DFT results

crystal	space group	system	functional	remark	result
Zr-doped o-HfO₂ (Pca2₁) at 75% of the cation sites, with the dopants layered in successive adjacent cation planes perpendicular to a	-	0 GPa, relaxed Zr₂₄Hf₈O₆₄ supercell, single domain, 1-axis on the long axis, 3-axis on the polarization vector as defined from cubic fluorite	PBEsol	not checked against measurements	elastic constant C11 375 GPa; elastic constant C22 382 GPa; elastic constant C33 370 GPa; elastic constant C23 127 GPa; elastic constant C13 114 GPa; elastic constant C12 149 GPa
HF + SiH(OH)₃ → SiF(OH)₃ + H₂ (in water)	-	1 mol dm⁻³ in pure water, undissociated forms, no explicit solvent	r2SCAN-D4/SMD//B3LYP-D4	checked against only a few measurements; the continuum hydrates HF too weakly	Gibbs energy of reaction at 25 °C -131.7 kJ/mol
Si-substituted beta-Ga₂O₃ (C2/m, Ga-site fraction 2.5%, dopant concentration 9.5×10²⁰ cm⁻³)	-	ordered array of neutral impurities, 4 nearest-neighbor O, pure host's r2SCAN lattice, spin-orbit coupling neglected	r2SCAN	the same calculation in HSE06 missed its lab check	calculated change in the band gap on doping (between the host-like band edges) -0.011 eV
monoclinic hafnium(IV) oxide	P2₁/c	interstitial N, charge 0, spin 1/2, about C1 symmetry, nucleus: O with 1 N at 1.39 Å and 3 Hf at 2.17 to 2.30 Å, 1.39 Å from the atom with the most spin	DD-PBE0 on HSE06 geometries	-	isotropic ¹⁷O hyperfine coupling a -18.9 MHz; axial ¹⁷O hyperfine coupling b (A∥ = a + 2b) -35.4 MHz; quadrupole coupling eQVzz/h of ¹⁷O -9.68 MHz; net spin on the atom (in its Voronoi cell) 0.187 electrons